Simulation summary

| Crystal | Space group | Case | Functional | Remark | Result |
|---|---|---|---|---|---|
| Ni4NbZrSi4 | Cmmm | - | optB88-vdW | - | density of electronic states g(E) within roughly 0.2 eV on either side of the Fermi level 0.631 states/eV per atom |
| trigonal TaNbVN3 | P3m1, #156 | +1% axial strain in the [1-100] direction | PW91 | - | density of electronic states g(E) within roughly 0.2 eV on either side of the Fermi level 0.118 states/eV per atom |
| hexagonal ordered Ta0.5Nb0.5C | P-6m2, #187 | +1.6% (0001) biaxial strain | PBEsol | - | density of electronic states g(E) within roughly 0.2 eV on either side of the Fermi level 0.430 states/eV per atom; average v_F 6.346 10⁵ m/s; energy difference ΔE with respect to the unstrained lattice 11.62 meV atom⁻¹; half-trace of the in-plane stress tensor (compression negative) 8.666 GPa |
| hexagonal SrInBi | P6_3/mmc, #194 | - | PBEsol | - | density of electronic states g(E) within roughly 0.2 eV on either side of the Fermi level 0.466 states/eV per atom |
| orthorhombic TaWAs2 | Pmm2, #25 | - | LDA | - | density of electronic states g(E) within roughly 0.2 eV on either side of the Fermi level 0.398 states/eV per atom; average v_F 4.622 10⁵ m/s |
| η2-AlCu | C2/m, #12 | +3% (001) biaxial strain, out-of-plane dimension fixed | PBEsol | - | density of electronic states g(E) within roughly 0.2 eV on either side of the Fermi level 0.216 states/eV per atom; energy difference ΔE with respect to the unstrained lattice 19.84 meV atom⁻¹; half-trace of the in-plane stress tensor (compression negative) 7.423 GPa |
| tetragonal AgMgSb | P4/nmm, #129 | with the lattice vectors of KMgSb | LDA | doubtful | density of electronic states g(E) within roughly 0.2 eV on either side of the Fermi level 0.330 states/eV per atom |
| rhombohedral SnCd4SeTe4 | R3m, #160 | - | rev-vdW-DF2 | - | density of electronic states g(E) within roughly 0.2 eV on either side of the Fermi level 0.228 states/eV per atom |
| monoclinic PtNi3Si4 | Pm, #6 | - | PBEsol | - | density of electronic states g(E) within roughly 0.2 eV on either side of the Fermi level 0.288 states/eV per atom |
| hexagonal ScV2N2Br | P-6m2, #187 | +4.5% axial strain in the [1-100] direction | PW91 | - | density of electronic states g(E) within roughly 0.2 eV on either side of the Fermi level 0.842 states/eV per atom; energy difference ΔE with respect to the unstrained lattice 18.21 meV atom⁻¹; tension-positive uniaxial stress 9.370 GPa |
| tetragonal MoVN2 | P4/mmm, #123 | - | PW91 | doubtful | density of electronic states g(E) within roughly 0.2 eV on either side of the Fermi level 0.767 states/eV per atom |
| tetragonal Ca2NbSnO6 | I4/m, #87 | - | SCAN | - | density of electronic states g(E) within roughly 0.2 eV on either side of the Fermi level 0.582 states/eV per atom |
| tetragonal AgMg2OH3 | P4/mmm, #123 | - | TPSS | - | density of electronic states g(E) within roughly 0.2 eV on either side of the Fermi level 0.069 states/eV per atom |
| rhombohedral trinickel diselenide | - | -1.5% (0001) biaxial strain | revPBE | - | density of electronic states g(E) within roughly 0.2 eV on either side of the Fermi level 0.398 states/eV per atom |
| trigonal ZrTiMoN3 | P3m1, #156 | - | LAK | - | density of electronic states g(E) within roughly 0.2 eV on either side of the Fermi level 0.463 states/eV per atom |
| rock-salt ZrN | Fm-3m | +1.5% uniaxial strain along [001], other dimensions held | revPBE | - | density of electronic states g(E) within roughly 0.2 eV on either side of the Fermi level 0.350 states/eV per atom; average v_F 9.743 10⁵ m/s; energy difference ΔE with respect to the unstrained lattice 4.085 meV atom⁻¹; tension-positive uniaxial stress 6.973 GPa |